Calculated properties

| Compound | Symmetry | Case | Method | Remark | Lowest Γ-point phonon frequency excluding acoustic modes (imaginary reported as negative) [1/cm] |
|---|---|---|---|---|---|
| tetragonal lead hafnate | P4mm, no. 99 | - | rev-vdW-DF2 | - | -50.07 |
| tetragonal ordered In0.5Sc0.5N | P4/mmm, no. 123 | - | SCAN | - | 236.4 |
| rhombohedral ordered AlTe0.5Se0.5 | R3m, no. 160 | - | PBE+D3(BJ) | - | 54.23 |
| Ca3SbN | Pm-3m | -2% uniaxial strain along [110] | GGA-PBEsol | - | 104.0 |
| tetragonal ordered HgTe0.5S0.5 | P-4m2, no. 115 | constrained to the Cd2TeS lattice | BLYP | - | 13.43 |
| CsRbSbTlCl6 | F-43m | - | rev-vdW-DF2 | - | -52.17 |
| CrOI | - | nanosheet | PBE+U | not the ground state | 31.85 |
| tetragonal PbHgS2 | P-4m2, no. 115 | - | GGA-PBEsol | - | 17.33 |